Computed values

Crystal	Symmetry	Functional	Remark	Result
Y2GeI2	P-3m1	DFT-PBE	-	total magnetic moment per atom 0.00 μ_B/atom
orthorhombic copper metagermanate	-	PBEsol+DMFT at 600 K, paramagnetic	-	largest unscreened (instantaneous) local moment along one axis within DMFT 0.94 μB; maximum single-axis long-lived local moment of the paramagnetic phase from DMFT 0.9 μB
UNi	Fd-3m	DFT (r2SCAN)	-	shear modulus 91.1 GPa; Young's modulus 234 GPa
NaYbSi2O6	C2/c	the learned potential PET-OMATPES	-	MLIP energy of the lowest competing structure found relative to the crystal (both relaxed with the same MLIP) 118 meV atom⁻¹
Ba2NdRuO6	C2/m	DFT (r2SCAN)	4f moments left out	total magnetic moment per atom 0.00 μ_B/atom
Cs2AuTl	Fm-3m	DFT-PBE	-	crystal density 6.07 g/cm³; formation energy ΔEcp relative to the most competing phases 253 meV atom⁻¹; cohesive energy (E_coh) 1.59 eV atom⁻¹; total DOS at the Fermi energy 1.48 per eV per atom
LaFeNi2	C2/m	DFT (r2SCAN)	-	total magnetic moment per atom 0.71 μ_B/atom
K2LiYBi2	P-4m2	HSE06 with spin-orbit coupling	-	calculated band gap Eg 1.44 eV